First-principles data

Cu<sub>2</sub>CdSiS<sub>2</sub>Te<sub>2</sub> (No. 42), under 2 GPa
functional: MACE-MPA-0 (machine-learned potential)
remark: without LO-TO splitting
ω<sub>max</sub>(Γ): 417 cm^-1

Cr<sub>5</sub>Te (No. 65), under 8 GPa
functional: r2SCAN
remark: without LO-TO splitting
ω<sub>max</sub>(Γ): 340 cm^-1

half-Heusler LiAlSn
functional: AM05
remark: without LO-TO splitting
ω<sub>max</sub>(Γ): 306 cm^-1

SrCu<sub>2</sub>Te<sub>2</sub> (No. 139)
functional: r2SCAN
remark: without LO-TO splitting
ω<sub>max</sub>(Γ): 142 cm^-1

Ga<sub>3</sub>Al<sub>2</sub>BAs<sub>6</sub> (No. 156), biaxially strained by -0.8% in the (0001) plane
functional: PBEsol
remark: without LO-TO splitting
ω<sub>max</sub>(Γ): 621 cm^-1

TiRhCuSi<sub>2</sub> (No. 119)
functional: PET-OMat-S (machine-learned potential)
remark: without LO-TO splitting
ω<sub>max</sub>(Γ): 540 cm^-1

CdSnSe2 (P4/mmm), on the lattice of CdPbSe2
functional: SevenNet-0 (machine-learned potential)
remark: without LO-TO splitting
ω<sub>max</sub>(Γ): 83 cm^-1

MgHg<sub>2</sub>S<sub>3</sub> (No. 36)
functional: PBEsol
remark: without LO-TO splitting
ω<sub>max</sub>(Γ): 342 cm^-1

copper aluminum selenide (No. 194)
functional: PBEsol
remark: without LO-TO splitting
ω<sub>max</sub>(Γ): 389 cm^-1

SnW<sub>2</sub>Se<sub>6</sub> (No. 12)
functional: rVV10
remark: without LO-TO splitting
ω<sub>max</sub>(Γ): 277 cm^-1

VRh<sub>3</sub> (No. 221), uniaxial strain ε = +0.75% along [111]
functional: MACE-MPA-0 (machine-learned potential)
remark: without LO-TO splitting
ω<sub>max</sub>(Γ): 203 cm^-1

PbSiO4 (I-4)
functional: r2SCAN
remark: without LO-TO splitting
ω<sub>max</sub>(Γ): 912 cm^-1